First-principles data

We ran DFT (PBEsol) on layered hexagonal (held flat) ZnO with uncompensated vacancies on 2.08% of the O sites (no external stress, supercell composition Zn48O47) (remark: not checked against measurements) and found that its ΔE vs. wurtzite (B4) is 122.7 meV per formula unit.
We ran DFT (PBEsol) on magnesium and zirconium co-doped GaN, rocksalt phase, at 4.17% and 4.17% of the cation sites, respectively (fully relaxed, single Ga44Mg2Zr2N48 SQS) (remark: the same calculation in r2SCAN+rVV10 missed its lab check) and found that its ΔE vs. wurtzite (B4) is 725.7 meV per formula unit.